First-principles data

We ran r²SCAN on Be in an interstitial position paired with Ca replacing Ga in gallium nitride (charge +1, C1 but nearly Cs symmetry, local vibrational mode: the 4th highest of 9 found about its light atoms, in a phonon gap) (remark: further local modes may be missing) and found that its squared amplitude of the normalized mass-weighted eigenvector on a Ga atom 2.20 Å from the defect Be is 0.03 and its fraction of the mode's kinetic energy on one N atom 1.59 Å from the defect Be atom is 0.03.
When As on Ga's site next to Be on Ga's site in zinc-blende GaAs (F-43m) (charge +1, Cs symmetry, local vibrational mode: the highest of 3) is calculated with r²SCAN, the KE(defect Be)/KE(mode) is 0.93, the kinetic energy distribution (KED) fraction for the more strongly contributing of 2 As atoms located 2.27 Å from the defect Be is 0.03, the kinetic energy distribution (KED) fraction for the more weakly contributing of 2 As atoms located 2.27 Å from the defect Be is 0.03 and the angle between ⟨110⟩ and the displacement of the defect Be atom is 0 degrees.